When S* on Mo(111) (sulfur coverage of 1.9 nm⁻², most stable position) is calculated with rev-vdW-DF2, the S z-coordinate relative to the top atoms of the clean slab (positive towards vacuum) is 0.97 Å, the shortest S–Mo distance is 2.47 Å and the partial charge on S from Bader analysis is -0.89 e.
We ran rev-vdW-DF2 on the S penetration TS at Ti5Si3(0001) (Si/Ti-terminated) (between the most stable adsorbed and absorbed (≤ 2.15 Å deep) states of S, at 2.1 atoms/nm²) and found that its S z-coordinate relative to the top atoms of the clean slab (positive towards vacuum) is 0.10 Å, its shortest S–Ti distance is 2.15 Å, its shortest S–Si distance is 2.51 Å and its partial charge on S from Bader analysis is -1.22 e.
We ran rev-vdW-DF2 on subsurface S_i at the Si-terminated hexagonal MoSi2(10-11) surface (1.4 × 10¹⁴ S atoms/cm², most stable position in the 2.15–4.3 Å depth range) (remark: metastable, as a structure with a displaced host atom lies over 1 eV lower) and found that its S z-coordinate relative to the top atoms of the clean slab (positive towards vacuum) is -4.16 Å, its shortest S–Si distance is 2.07 Å, its shortest S–Mo distance is 2.18 Å and its partial charge on S from Bader analysis is -1.31 e.
We ran rev-vdW-DF2 on subsurface interstitial S under the Rh(100) surface (1.7 S atoms/nm², most stable site 2.15 to 4.3 Å deep) and found that its S z-coordinate relative to the top atoms of the clean slab (positive towards vacuum) is -2.76 Å, its shortest S–Rh distance is 2.12 Å and its partial charge on S from Bader analysis is -0.17 e.
When interstitially dissolved S in the subsurface region of RhAl(110) terminated by Al and Rh (1.3 × 10¹⁴ S atoms/cm², most stable position in the 2.15–4.3 Å depth range) is calculated with rev-vdW-DF2 (remark: metastable, as a structure with a displaced host atom lies lower), the S z-coordinate relative to the top atoms of the clean slab (positive towards vacuum) is -2.97 Å, the shortest S–Al distance is 2.15 Å, the shortest S–Rh distance is 2.20 Å and the partial charge on S from Bader analysis is -1.11 e.
We ran rev-vdW-DF2 on subsurface interstitial S under the stepped Ir(211) surface (1.4 S atoms/nm², most stable site 2.15 to 4.3 Å deep) (remark: metastable, as a structure with a displaced host atom lies over 1 eV lower) and found that its S z-coordinate relative to the top atoms of the clean slab (positive towards vacuum) is -3.63 Å, its shortest S–Ir distance is 2.18 Å and its partial charge on S from Bader analysis is -0.15 e.